DFT results

Within HSE06, a complex of Hf-site Y and Hf-site Y (Y(Hf)–Y(Hf)) in ferroelectric orthorhombic HfO2 (charge -1, spin 1/2, about C1 symmetry, nucleus: O with 2 Hf at 2.05 to 2.09 Å and 2 Y at 2.19 to 3.02 Å, 2.67 Å from the atom with the most spin) (remark: this charge is never the stable one; the electron may be partly the host's own) is found to have a ¹⁷O Fermi contact term of -9.08 MHz, an anisotropic ¹⁷O hyperfine coupling constant b (A∥ = a + 2b) of -9.19 MHz, a ¹⁷O quadrupole coupling constant of 1.51 MHz, a quadrupole asymmetry parameter of 0.49, an integrated spin magnetization in the atom's Voronoi volume of 0.052 electrons and an integrated s spin density inside the atomic PAW sphere of 0.002 electrons.
Within DD-PBE0 on HSE06 geometries, Al-site Nb (Nb(Al)) in alpha-Al2O3 (charge -1, spin 3/2, about C3 symmetry, nucleus: O with 3 Al at 1.81 to 1.98 Å and 1 Nb at 2.16 Å, 2.16 Å from the atom with the most spin, mean of 3 alike) is found to have a ¹⁷O Fermi contact term of -1.07 MHz, an anisotropic ¹⁷O hyperfine coupling constant b (A∥ = a + 2b) of 1.30 MHz, a ¹⁷O quadrupole coupling constant of 2.57 MHz and an integrated spin magnetization in the atom's Voronoi volume of 0.080 electrons.